Calculated properties

Calculations on the H interstitial in InAlP$_{2}$ in P-4m2, tetragonal with DD-RSH-CAM yield a nearest-neighbor H-P distance (charge state +1) of 1.43 Å and a nearest-neighbor H-Al distance (charge state -1) of 1.84 Å.
With ωB97M-V/SMD//B3LYP-D4 with no outer waters, we obtain for aqueous [Zn(C6H12NO4)(H2O)2]⁺ (distorted octahedral, singlet, ligand bound by 2 alcohol OH, 1 amine N and 1 carboxyl O, protonated at coordinated alcohol O ×2; ligand, in any protonation state: bicinate) a highest occupied MO energy of -9.640 eV, a LUMO eigenvalue (state may have diffuse character) of 0.458 eV, a Gibbs energy of solvation in a continuum solvent of -369.1 kJ/mol and a magnitude of the dipole moment with the center of mass as origin of 15.06 D.
Calculations on interstitial O near the interface of monoclinic ZrO2(001) on amorphous SiO2 (4.1 Å into the amorphous SiO2 from interface 1, bonded to 2 Si at charge 0, bonded to 2 Si at charge -2) with HSE06 hybrid DFT (remark: one site in one model; a metastable level; the defect moves or rebonds away from this site; this method missed its lab check) yield an E$_{t}$ − E$_{V}$ (0/-1, m-ZrO$_{2}$) of 3.55 eV, a (0/-1) trap depth below the conduction band of monoclinic ZrO$_{2}$ (E$_{C}$ − E$_{T}$) of 1.65 eV, a (0/-1) charge transition level above the VBM of amorphous SiO$_{2}$ of 4.11 eV and a depth of the (0/-1) defect level below the conduction band edge of amorphous SiO$_{2}$ of 3.36 eV.
With r2SCAN meta-GGA, we obtain for a Ge monovacancy near the interface between SiO$_{2}$ and Ge(001) (7.7 Å from interface 1 into the Ge, bonded to 4 Ge atoms) (remark: one site in one model; not converged with the cell's size; the same calculation in HSE06 missed its lab check) an effective correlation energy U_eff at charge state 0 of 0.28 eV, an effective correlation energy U_eff at charge state -1 of 0.15 eV, an effective correlation energy U_eff at charge state -2 of 0.54 eV and an effective correlation energy U_eff at charge state -3 of 0.27 eV.
With HSE06 on r2SCAN geometries, we obtain for a Zn atom (bonded to 4 O at 1.93 to 2.05 Å) in amorphous In-Zn mixed oxide with a molar In-to-Zn ratio of 1:5 (defect-free quenched configuration #3) (remark: such values missed their lab check; a learned potential made the glass) a ⁶⁷Zn C_Q of -27.8 MHz.
Calculations on an O atom (bonded to 1 Ga and 2 Zn at 1.81 to 1.97 Å) in amorphous Ga-Zn mixed oxide with a molar Ga-to-Zn ratio of 1:2 (defect-free quenched configuration #4) with r2SCAN meta-GGA (remark: such values missed their lab check; a learned potential made the glass) yield a nuclear quadrupole coupling constant C_Q of ¹⁷O of 5.13 MHz and an EFG asymmetry parameter η of 0.27.
Calculations on the Ge–vacancy complex ($\mathrm{Ge_{Ga}}$–$\mathrm{Vac_{N}}$) in wurtzite GaN (net spin moment: 1 μB for charge +1, 0 μB for charge 0) with HSE06 hybrid DFT (remark: such barriers missed their lab check, and real ones can be far lower) yield a classical barrier for electron capture at charge state +1 (configuration-coordinate diagram) of 0.01 eV, a ΔE$_{b}$ for e⁻ capture (Marcus), initial charge state +1 of 0.01 eV, a hole capture barrier E$_{b}$ (classical, CCD, initial charge state q = 0) of 1.80 eV and a Marcus hole-capture barrier, q = 0 of 1.49 eV.
Calculations on the etch step (*O)3SiCl + HF(g) + NH3(g) → (*O)2SiClF + *OH + NH3(g) (HF breaking the Si-O back bond, with NH3 as the proton's relay) on α-cristobalite SiO$_{2}$(101) surface with a coverage of 4.9 Cl/nm² (periodic slab with a lateral area of 1.63 nm²) with transition-state theory on r2SCAN+rVV10 (remark: this method missed its lab check on barriers; the products lie above the transition state) yield a log base 10 of the per-second reaction rate constant of the adsorbed species at 25 °C of 0.7, a log base 10 of the per-second reaction rate constant of the adsorbed species at 250 °C of 5.0 and a log base 10 of the per-second reaction rate constant of the adsorbed species at 600 °C of 7.4.